hybrid DFT (HSE06) predicts that a neutral Ti vacancy (4-fold site) in Ti8CN4 in R-3m (26-atom cell) has a density of states within about 0.4 eV of the Fermi energy of 0.373 states/eV per atom.
HISS predicts that Fe substituting for Co in CoPt3 in I4/mmm (1 in 8) has a density of states within about 0.4 eV of the Fermi energy of 0.487 states/eV per atom, a spin polarisation of the electronic states near the Fermi level of -41.32 %, a total spin moment ms of the cell of 31.64 μ_B and a max. atomic spin moment ms of 3.651 μ_B.
hybrid DFT (HSE06) predicts that Sn substituting for Cu in La2CuO4 in Cmce (1 in 4) has a density of states within about 0.4 eV of the Fermi energy of 0.080 states/eV per atom.
DFT (PBEsol) predicts that a Ta-for-vanadium substitution (4-fold site) in Sc2VO5 (scandium vanadium oxide) in I-4 (1/5 substitution) has a density of states within about 0.4 eV of the Fermi energy of 0.242 states/eV per atom, a spin polarisation of the electronic states near the Fermi level of 98.49 %, a total spin moment ms of the cell of 5 μ_B and a max. atomic spin moment ms of 0.965 μ_B.
DFT (r2SCAN) predicts that a neutral Cr vacancy in Nb2Cr3Si (niobium chromium silicide) in P63/mmc (supercell size: 36 atoms) has a density of states within about 0.4 eV of the Fermi energy of 0.656 states/eV per atom.
DFT-LDA gives a neutral As-on-Bi antisite in Pd5BiAs in P4/mmm (28-atom cell) a density of states within about 0.4 eV of the Fermi energy of 0.523 states/eV per atom.
DFT (PBEsol) gives Hf substituting for Ti in TiNb2Ga4 in I4/mmm (1 in 4) a density of states within about 0.4 eV of the Fermi energy of 0.390 states/eV per atom.
DFT (r2SCAN) gives a neutral Rh vacancy in intermetallic V6RhCu in Pm-3 (supercell size: 32 atoms) a density of states within about 0.4 eV of the Fermi energy of 1.122 states/eV per atom.
hybrid DFT (HSE06) predicts that a neutral Cu vacancy (site 4 of 4) in intermetallic Au3Cu7 in P-1 (supercell size: 30 atoms) has a density of states within about 0.4 eV of the Fermi energy of 0.221 states/eV per atom.
MS-B86bl gives a neutral Nb vacancy in Hf4NbC2N3 in I4mm (50-atom cell) a density of states within about 0.4 eV of the Fermi energy of 0.242 states/eV per atom.
DFT-LDA predicts that Mo3Si4 (molybdenum silicide) in I4/mmm has a density of states within about 0.4 eV of the Fermi energy of 0.263 states/eV per atom.
DFT (PBEsol) gives an Ag-for-In substitution in intermetallic CaIn2 in P63/mmc (dopant: Ag, 25%) a density of states within about 0.4 eV of the Fermi energy of 0.489 states/eV per atom.
DFT (r2SCAN) gives neutral H at an interstitial site in RuCoPbO6 (ruthenium cobalt lead oxide) in P312 (supercell size: 27 atoms) a density of states within about 0.4 eV of the Fermi energy of 0.328 states/eV per atom, a spin polarisation of the electronic states near the Fermi level of 54.80 %, a total spin moment ms of the cell of 4.47 μ_B and a max. atomic spin moment ms of 1.135 μ_B.
r2SCAN+D3(BJ)-ATM predicts that a neutral Ag vacancy (site 1 of 10) in Ag10In3SnSb2 (silver indium tin antimonide) in Pm (supercell size: 32 atoms) has a density of states within about 0.4 eV of the Fermi energy of 0.311 states/eV per atom.
rev-vdW-DF2 gives intermetallic Ta3Mo5 in Im-3m a density of states within about 0.4 eV of the Fermi energy of 0.596 states/eV per atom.
DFT (PBEsol) gives intermetallic Ca4AlSn3 in C2/c a density of states within about 0.4 eV of the Fermi energy of 0.288 states/eV per atom.
SG4 predicts that Y7Ga3N2 in P2/m has a density of states within about 0.4 eV of the Fermi energy of 0.455 states/eV per atom.
DFT (PBEsol) gives intermetallic Ni4InSn6 in I-42m a density of states within about 0.4 eV of the Fermi energy of 0.524 states/eV per atom.
hybrid DFT (HSE06) gives LiCd3Ti4Al4Ga4 in Fmm2 a density of states within about 0.4 eV of the Fermi energy of 0.282 states/eV per atom and a mixing energy relative to CdTiAlGa and LiTiAlGa in the Pmm2 structure of 3.406 meV atom⁻¹.
DFT (r2SCAN) predicts that Ni substituting for Ge (site 1 of 2) in Y8Ge5Te in I-4 (1 in 10) has a density of states within about 0.4 eV of the Fermi energy of 0.567 states/eV per atom.
DFT (r2SCAN) gives intermetallic Hf5In3 in Cmmm a density of states within about 0.4 eV of the Fermi energy of 0.750 states/eV per atom.
DFT (r2SCAN) predicts that Zr2TiPtSi4 in Pm has a density of states within about 0.4 eV of the Fermi energy of 0.473 states/eV per atom.
DFT (PBEsol) predicts that Hf3Ti4N7 (hafnium titanium nitride) in R3m has a density of states within about 0.4 eV of the Fermi energy of 0.372 states/eV per atom.
DFT (PBEsol) gives an Au-for-Ir substitution in intermetallic ScIr2In in P4/mmm (1/16 substitution) a density of states within about 0.4 eV of the Fermi energy of 0.287 states/eV per atom.